O vacancy plus H close to the interface between Al2O3 and the (0001) face of GaN, depth 2.7 Å in a-Al2O3 from interface 1 with the Ga face (0001) of GaN by DFT-HSE06 (remark: one site in one model; this method missed its lab check) → isotropic Al-27 hyperfine coupling of the atom with the most spin (charge state 0) 1043.2 MHz